DFT results

Crystal & Symmetry & System & Theory & Remark & Result \\
\hline
In3SbS2 & Fmmm & - & DFT (PBEsol) & - & mean atomic volume 23.9 Å3/atom \\
CrFe$_{4}$Pd & F$\bar{4}$3m & - & HSEsol & - & mean atomic volume 13.5 Å3/atom \\
CsRbPdH$_{4}$ & Pmmm & - & r2SCAN+SOC & doubtful & hole effective mass (harmonic mean over directions) 0.972 mₑ \\
CaAg$_{4}$P$_{2}$ & Cmmm & under 5 GPa pressure & TPSS & - & calculated VBM–CBM gap 0.00 eV \\
Rh$_{2}$CuGe & Fm$\bar{3}$m & - & r2SCAN meta-GGA & without LO-TO splitting & maximum zone-center phonon frequency (no LO-TO splitting) 228 cm^-1 \\
In$_{4}$PAsSb$_{2}$ & Pmm2 & - & PET-OMat-S (machine-learned potential) & - & bulk modulus B 43 GPa \\
Ir$_{2}$CoAl$_{3}$ & P$\bar{3}$m1 & - & r2SCAN meta-GGA & - & formation energy per atom -0.87 eV/atom \\
BeCd$_{2}$ZnTe$_{4}$ & R3m & - & HSE06 hybrid DFT & without LO-TO splitting & maximum zone-center phonon frequency (no LO-TO splitting) 470 cm^-1 \\
Ta$_{4}$NbVC$_{3}$ & P3m1 & - & MACE-MPA-0 (machine-learned potential) & - & mean atomic volume 13.4 Å3/atom \\
Zr2NbC & P-6m2 & - & DFT (PBEsol) & - & frequency of the lowest Γ-point optical mode (negative values denote imaginary frequencies) -97.41 cm^-1 \\
Zr3NbPd2 & P4/mmm & - & HSE06 hybrid DFT & without LO-TO splitting & maximum zone-center phonon frequency (no LO-TO splitting) 228 cm^-1 \\
Be$_{2}$Zn$_{2}$SeS$_{3}$ & C2 & - & DSH & - & calculated direct gap E$_{g}$,dir 4.365 eV \\
InGa$_{2}$BAs$_{2}$P$_{2}$ & Cm & - & r2SCAN+D3(BJ)-ATM+SOC & - & formation energy per atom -0.23 eV/atom \\
GaCl$_{2}$I & P$\bar{1}$ & - & HSE06+D3 & - & frequency of the lowest Γ-point optical mode (negative values denote imaginary frequencies) 28.48 cm^-1 \\
ZnGaNO & Pmc21 & - & r2SCAN meta-GGA & - & calculated VBM–CBM gap 1.64 eV \\
InGa$_{4}$P$_{5}$ & R3m & -1% [0001] uniaxial strain & HSE06 hybrid DFT & - & calculated VBM–CBM gap 1.96 eV \\